At the r²SCAN level, Ag2Cu4Pt in Imm2 (+3.6% uniaxial strain along [100]) shows a longest Ag–X distance (X = first-shell neighbor) of 3.084 Å and a ⟨ε⊥⟩ of -1.540 %. At the PET-OMat-S (machine-learned potential) level, Pt2CuAl4 in C2/m shows a bulk modulus K of 115 GPa. According to GGA-PBEsol, BaMgIn3 in I-4m2 (at 3 GPa) has a density of states within about 0.2 eV of the Fermi energy of 0.303 states/eV per atom. According to PET-OMAD-S (machine-learned potential), AgNbN2 in R-3m has a formation energy of -0.4 eV atom⁻¹.